Calculated properties

ordered GeS$_{0.5}$Se$_{0.5}$ (Pmn2$_{1}$, #31) by PBE => electron effective mass m* 0.27 m_0
Al$_{3}$BiO$_{6}$ (Pm, no. 6) by mBJ => electron effective mass m* 0.87 m_0
CuPt-ordered In$_{0.5}$Al$_{0.5}$P, biaxial ε$_{∥}$ = -1.2%, (0001) plane by PW91 => electron effective mass m* 0.31 m_0
InGaAl8As10 (Cm) by PBE+D3(BJ) => electron effective mass m* 0.09 m_0